Simulation summary

r2SCAN with HSE06's shift run on non-crystalline Nb₀.₅₁W₀.₂₂Ti₀.₂Si₀.₀₇O₂.₄₇₅ (remark: a learned potential made the glass) finished: computed Tauc band gap = 4.10 eV
r2SCAN with HSE06's shift run on non-crystalline Ta₀.₄₉Al₀.₃₇Hf₀.₁₄O₂.₀₆ (remark: a learned potential made the glass) finished: computed Tauc band gap = 4.75 eV, index of refraction at 633 nm = 1.989
DFT-r2SCAN run on amorphous Al57La36Hf7 oxide (remark: a learned potential made the glass) finished: total dielectric constant (electronic + ionic) = 15.0
DFT-r2SCAN run on non-crystalline As₁₆Ge₃₆Se₁₇Te₃₁ (remark: a learned potential made the glass) finished: total dielectric constant (electronic + ionic) = 19.1
r2SCAN+rVV10 run on non-crystalline Ga₇Ge₁₀Sb₅₃Se₃₀ (remark: a learned potential made the glass) finished: density ρ = 5.601 g cm⁻³, elastic modulus (E) = 30.3 GPa, average coordination number Z = 3.05, avg. bond length = 2.706 angstrom, formation energy per atom = -0.0766 eV atom⁻¹
r2SCAN with HSE06's shift run on amorphous Al62Y38 oxide (remark: a learned potential made the glass) finished: computed Tauc band gap = 5.62 eV, index of refraction at 633 nm = 1.803
r2SCAN with HSE06's shift run on non-crystalline Sb₄₃Te₅₇ (remark: a learned potential made the glass) finished: index of refraction at 1550 nm = 4.995
r2SCAN with HSE06's shift run on amorphous 52.7La2O3–47.3ZrO2 (mol%) (remark: a learned potential made the glass) finished: computed Tauc band gap = 5.18 eV, index of refraction at 633 nm = 2.088
r2SCAN+rVV10 run on non-crystalline Al₀.₃₈Ba₀.₂₄Si₀.₂₁La₀.₁₇OxNy (N/(N+O) = 0.38) (remark: a learned potential made the glass) finished: density ρ = 4.431 g cm⁻³, elastic modulus (E) = 81.1 GPa, mean coordination of the cations = 5.20, avg. bond length = 2.293 angstrom, formation energy per atom = -2.50 eV atom⁻¹
r2SCAN with HSE06's shift run on amorphous Ge39Sb12Se27S22 (remark: a learned potential made the glass; this method failed a lab check: Tauc gap, between like materials) finished: computed Tauc band gap = 0.772 eV
DFT-r2SCAN run on non-crystalline Ta₀.₅Ti₀.₂₉Al₀.₂₁O₂.₁₄₅ (remark: a learned potential made the glass) finished: total dielectric constant (electronic + ionic) = 18.7
DFT-r2SCAN run on non-crystalline Hf₀.₅₂La₀.₃Si₀.₁₈O₁.₈₅ (remark: a learned potential made the glass) finished: total dielectric constant (electronic + ionic) = 16.8